C₂H₇N₃O₂ (P-1, triclinic) was studied in rVV10 (remark: without LO-TO splitting), where its ω_max(Γ) equals 3166 cm⁻¹.
ordered In₀.₆Ga₀.₂Al₀.₂Sb (Imm2, orthorhombic) was studied in PET-MAD-S 1.6 (machine-learned potential) (remark: without LO-TO splitting), where its ω_max(Γ) equals 307 cm⁻¹.
Within PET-OMat-S (machine-learned potential), MnPdPtNi (Pmmm, orthorhombic) (remark: without LO-TO splitting) is found to have an ω_max(Γ) of 233 cm⁻¹.
MnRhNiGa (Pmmm) was studied in SevenNet-0 (machine-learned potential) (remark: without LO-TO splitting), where its ω_max(Γ) equals 217 cm⁻¹.
Within PBEsol, PbGeO4 (Cmmm) (remark: without LO-TO splitting) is found to have an ω_max(Γ) of 705 cm⁻¹.
Within MACE-MPA-0 (machine-learned potential), InBiS₂ (C2/c, monoclinic) (remark: without LO-TO splitting) is found to have an ω_max(Γ) of 302 cm⁻¹.
NiRhPdGa (F-43m, cubic) was studied in PET-OMat-S (machine-learned potential) (remark: without LO-TO splitting), where its ω_max(Γ) equals 209 cm⁻¹.
YSc₂Sb₃ (I4/mmm, tetragonal) was studied in r²SCAN (remark: without LO-TO splitting), where its ω_max(Γ) equals 203 cm⁻¹.
Hf₂Fe₇ (C2/m, monoclinic) was studied in PET-OMat-S (machine-learned potential) (remark: without LO-TO splitting), where its ω_max(Γ) equals 362 cm⁻¹.
Hg₃Zn₄Te₇ (R3m, rhombohedral) (R3m chemical order, 43% hetero-pairs) was studied in PET-OMat-S (machine-learned potential) (remark: without LO-TO splitting), where its ω_max(Γ) equals 177 cm⁻¹.
Within PBEsol, Mg3Hg2Se2Te3 (Imm2) (remark: without LO-TO splitting) is found to have an ω_max(Γ) of 288 cm⁻¹.
Ti₅Pt (Cmmm, orthorhombic) was studied in PET-MAD-S 1.6 (machine-learned potential) (remark: without LO-TO splitting), where its ω_max(Γ) equals 258 cm⁻¹.
Within PBEsol, TaCu₂Al₅ (I4/mmm, tetragonal) (remark: without LO-TO splitting) is found to have an ω_max(Γ) of 348 cm⁻¹.
TaPd2Au (I4/mmm) was studied in HSE06 (remark: without LO-TO splitting), where its ω_max(Γ) equals 198 cm⁻¹.
TiMnFePt (F-43m, cubic) was studied in r²SCAN (remark: doubtful; without LO-TO splitting), where its ω_max(Γ) equals 247 cm⁻¹.
Within PET-MAD-S 1.6 (machine-learned potential), Hg3Cd5S7Se (P3m1) (remark: without LO-TO splitting) is found to have an ω_max(Γ) of 295 cm⁻¹.
AgAu₅Ga₂Bi₂ (P3m1, trigonal) was studied in PET-OMat-S (machine-learned potential) (remark: without LO-TO splitting), where its ω_max(Γ) equals 167 cm⁻¹.
Cs3KAg2Sb2 (Pm) was studied in PBEsol (remark: without LO-TO splitting), where its ω_max(Γ) equals 194 cm⁻¹.
Ba₄CuAuSb₂ (P4/mmm, tetragonal) was studied in PET-OMat-S (machine-learned potential) (remark: without LO-TO splitting), where its ω_max(Γ) equals 105 cm⁻¹.
Sc3AuGa3Ge2 (P-62m) was studied in PBEsol (remark: without LO-TO splitting), where its ω_max(Γ) equals 244 cm⁻¹.
Within MACE-MPA-0 (machine-learned potential), Ti₂Mo₂Ru (I4/mmm, tetragonal) (remark: without LO-TO splitting) is found to have an ω_max(Γ) of 282 cm⁻¹.
Sn₃ZnSe₄ (R-3m, rhombohedral) was studied in PET-MAD-S 1.6 (machine-learned potential) (remark: without LO-TO splitting), where its ω_max(Γ) equals 175 cm⁻¹.
Rb₂NaP (P6₃/mmc, hexagonal) was studied in LDA (remark: without LO-TO splitting), where its ω_max(Γ) equals 180 cm⁻¹.
Within HSE06+D3(BJ), C5H4N2O2 (P21/m) (at 1 GPa) (remark: without LO-TO splitting) is found to have an ω_max(Γ) of 3288 cm⁻¹.
BaSrSbBr (R3m) was studied in rev-vdW-DF2 (remark: without LO-TO splitting), where its ω_max(Γ) equals 128 cm⁻¹.
Within PBEsol, ordered Cd₀.₅Hg₀.₂₅Zn₀.₂₅Se₀.₂₅Te₀.₇₅ (Pmm2, orthorhombic) (remark: without LO-TO splitting) is found to have an ω_max(Γ) of 187 cm⁻¹.
KrF₃ (P2₁/c, monoclinic) was studied in HSE06+D3(BJ) (remark: without LO-TO splitting), where its ω_max(Γ) equals 613 cm⁻¹.
Within PET-MAD-S 1.6 (machine-learned potential), ZrTiMo2Si2 (Pmn21) (remark: without LO-TO splitting) is found to have an ω_max(Γ) of 412 cm⁻¹.
Sc₂MnRu₃ (P-3m1, trigonal) was studied in PET-OMat-S (machine-learned potential) (remark: without LO-TO splitting), where its ω_max(Γ) equals 276 cm⁻¹.
Co₂RuNi₂Al₅ (P4mm, tetragonal) was studied in SevenNet-l3i5 (machine-learned potential) (remark: without LO-TO splitting), where its ω_max(Γ) equals 358 cm⁻¹.
IrCu₄Al₅ (C2/m, monoclinic) was studied in PBEsol (remark: without LO-TO splitting), where its ω_max(Γ) equals 378 cm⁻¹.
Within r2SCAN+D3(BJ), C₁₈H₁₀O₄ (P-1, triclinic) (remark: without LO-TO splitting) is found to have an ω_max(Γ) of 3203 cm⁻¹.